DFT results

Formula; Symmetry; System; Functional; Remark; Surface energy σ [J/m2]
(11-1) Sb2I2F11 surface; C2; -; r2SCAN+rVV10; -; 0.18
(10-10) AuCoO2 surface; P6_3/mmc; spin polarisation off; r²SCAN; -; 1.30
(102) HfGeTe3 surface; Pnma; -; r²SCAN; -; 0.07
Hg3BeTe4; I-42m; (001) surface; r2SCAN+rVV10; -; 0.30
(102) In2GeTe surface; I-42d; -; r²SCAN; -; 0.49
(041) In2AuCa surface; Cmcm; -; r2SCAN+rVV10; -; 0.97
(31-2) X2-Y2SiO5 surface; C2/c; -; r²SCAN; -; 1.31
(102) Zn4O3Te surface; I-42m; -; r²SCAN; -; 0.35
Zr6CuPb2; P-62m; (11-20) surface; r²SCAN; -; 1.54
Lu2UO6; P321; (30-32) surface; r²SCAN; -; 1.15
(2-1-11) Mn2PbCl6 surface; P-31m; -; r2SCAN+U+rVV10; perhaps lowered by a distortion; 0.36
Tm2Zn17; R-3m; (01-12) surface; r²SCAN; -; 1.29
LiSc3Ru2; P-3m1; (0001) surface; r²SCAN; -; 1.14
(100) CrMn2SbO6 surface; P2_1/c; -; r²SCAN; -; 0.95
GaSnBi; I4mm; (103) surface; r2SCAN+rVV10; -; 0.48
MnGaAl2; P42/mnm; (101) surface; r²SCAN; -; 1.41